Calculated properties

The S_C–V_C complex in C [Fd-3m] (charge -1, spin 1/2, about D3d symmetry, nucleus: C with 4 C at 1.53 to 1.55 Å, 4.08 Å from the atom with the most spin, mean of 12 alike) was studied in r2SCAN on HSE06 geometries (remark: in a test radical the isotropic part was over 25% off the all-electron value), where its carbon-13 contact hyperfine coupling equals 4.77 MHz and its axial component b of the carbon-13 hyperfine tensor (A∥ = a + 2b) equals 0.41 MHz.